Simulation summary

HSE06 gives a Sc antisite on the Cu site in delafossite copper scandium oxide [R-3m] an E(2-/1-) - E_VBM of 3.37 eV and an E_CBM - E(2-/1-) of 0.23 eV.
r2SCAN gives a dilute Ca impurity in hexagonal Mn3Ge [P63/mmc] (remark: it replaces Mn; with a chemical potential of -0.05 eV for the replaced atom) a dissolution energy from the elemental solute of 1.35 eV.
r2SCAN predicts that a rhombohedral ordered ZnTe0.2Se0.8(11-20) slab [R3m] (outermost layer Zn5TeSe4, subsurface Zn5TeSe4) has a perpendicular relaxation of the outermost tellurium atoms away from the slab's central plane of 0.48 Å and a perpendicular relaxation of the outermost selenium atoms away from the slab's central plane of 0.06 Å.
r2SCAN predicts that a L10 MgIn(001) slab (outermost layer In, subsurface Mg) has a work function φ of 4.34 eV.
r2SCAN+rVV10 gives a substitutionally disordered alloy of SnS1−xTex (x = 0.625) [Pnma] an average Sn–S bond length of 2.65 Å and an average Sn–Te bond length of 2.96 Å.
r2SCAN with HSE06 band edges gives a B-for-Si substitution in spinel trisilicon tetranitride (site 8a at 0.12 0.12 0.12) an E(1-/0) - E_VBM of 0.68 eV and an E_CBM - E(1-/0) of 4.07 eV.
r2SCAN predicts that a neutral Ca vacancy in trigonal calcium iridium oxide (CaIr2O6) [P-31m] (Ca-rich) has a defect formation enthalpy ΔH_f of 8.70 eV.
r2SCAN+rVV10 gives the (001) surface of monoclinic barium chromium nitride (Ba5CrN5) [C2/m] (outermost layer Ba, subsurface N) a surface energy of 0.37 J/m^2.
HSE06 predicts that interstitial N in 2H-WS2 [P63/mmc] has an E(1-/0) - E_VBM of 0.76 eV and an E_CBM - E(1-/0) of 0.82 eV.
r2SCAN predicts that electron self-trapping in trigonal barium zinc niobium oxide (Ba3ZnNb2O9) [P-3m1] has a polaron binding energy of 0.17 eV, an energy level below the conduction band minimum of 0.99 eV and a strain energy of the distorted lattice of 0.82 eV.
HSE06 gives Ca on Hf's site next to Ti on Hf's site in monoclinic HfO2 [P21/c] (remark: the host may rearrange around Ca_Hf–Ti_Hf(+2)) a net spin moment at charge +2 of 2 μB.
r2SCAN predicts that a neutral B vacancy in orthorhombic rhodium zinc boride (Rh8Zn5B4) [Cmmm] (B-rich) has an energy of formation with atoms fixed at their unrelaxed positions of 1.20 eV and a Δμ_tot of 0.0 μB.